DFT results

hybrid DFT (HSE06) run on Cd4SnSe2Te3 (#160) finished: N(E) within ~0.2 eV of E_F = 0.117 states/eV per atom
MS-PBEl run on titanium niobium tantalum nitride Ti2NbTa3N6 (#146), on the lattice of Ti2NbMo3N6 finished: N(E) within ~0.4 eV of E_F = 0.353 states/eV per atom
DFT (r2SCAN) run on NbAuLi (Cmme), on the lattice of NbAuAg (remark: without LO-TO splitting) finished: top zone-centre optical mode = 312 cm⁻¹
DFT (r2SCAN) run on Pb2Ge7Si3 (#156) finished: lowest q = 0 optical phonon frequency ν_opt (minus sign if imaginary) = 27.64 cm⁻¹
DFT (r2SCAN) run on PdKRb2Cl4F2 (#12) (remark: doubtful: the cell and its end members may not have kept one structure) finished: formation energy referenced to the I4/m phases of Rb2KPdF6 and Rb2KPdCl6 = -10.94 meV/atom
rVV10 run on tin zirconium selenide Sn2ZrSe6 (#148), -3.6% biaxial strain in the (0001) plane finished: E(ε) − E(0) = 18.64 meV/atom, average in-plane normal stress (+ tensile, − compressive) = -3.320 GPa
DFT (r2SCAN) run on AlIn3N2SbP (#8) finished: volume = 20.7 Å3/atom
DFT (r2SCAN) run on Sc4PAs3 (Cmmm), -1.5% uniaxial strain along [010] finished: longest As–neighbour distance in the first coordination sphere = 2.751 Å, average Poisson strain = 0.225 %
DFT (r2SCAN) run on scandium indium gallium nitride Sc4InGaN2 (#187) finished: calculated E_gap = 0.00 eV
hybrid DFT (HSE06) run on MgAg2SnSe4 (I-42m), +0.5% biaxial strain in the (100) plane finished: lowest q = 0 optical phonon frequency ν_opt (minus sign if imaginary) = 38.23 cm⁻¹
DD-r2SCANH run on LuBr2Cl (#1), on the lattice of InBr2Cl finished: calculated minimum direct energy gap = 6.660 eV
PBEsol+DMFT run on NbMnRuIr (F-43m), +0.5% biaxial strain in the (111) plane finished: calculated E_gap = 0.00 eV